[PBEsol] Ti3AlO6 (space group R3): E_f = -2.97 eV/atom
[PBEsol] ZrTiS2 (space group P4mm): E_f = -1.50 eV/atom
[BLYP] magnesium titanium trioxide (space group C2/m), Vac_{O}⁰ center (3-fold site), simulation box of 30 atoms: cell spin magnetic moment = 2 Bohr magnetons, highest spin moment of any atom = 0.742 Bohr magnetons
[GLLB-SC] MgZnI4 (space group P2/m), ultrathin sheet, N = 2 layers: calculated lowest direct band-gap energy E_dir = 3.357 eV